DFT results

VCrFeAl [F-43m] by r2SCAN → dip position in the reflection spectrum 480 nm, R at the reflectance dip 52 %